With r²SCAN-D4//ωB97X-D3(BJ), we obtain for the reactant complex of the gas-phase protolysis RhCp(CO)2 + HCOOH → Rh(HCOO)(CO)2 + CpH (singlet) (remark: not checked against measurements) an enthalpy at 298 K with respect to the infinitely separated reactants of -30.1 kJ/mol. With PBE0-D3(BJ)//ωB97X-D3(BJ), we obtain for the product complex of the gas-phase oxygen transfer Ir(MeCp) + N2O → IrO(MeCp) + N2 (in the S = 1 spin state) (remark: not checked against measurements; strong spin-orbit coupling is left out) an enthalpy at 298 K with respect to the infinitely separated reactants of -346.1 kJ/mol.